| crystal | method | remark | d_min(adatom–Ge) at the saddle point of the lowest-energy hopping path [Å] | vertical distance above the clean surface's outermost atom at the saddle of the minimum-barrier hop [Å] | adatom spin moment magnitude (Hirshfeld) at the lowest-barrier hopping saddle point [μ_B] |
|---|---|---|---|---|---|
| a single W adatom on Al(111) with Ge in a quarter of its top layer | r2SCAN+rVV10 | functionals disagree on its spin; the added element's arrangement is assumed | 2.43 | 1.79 | 1.39 |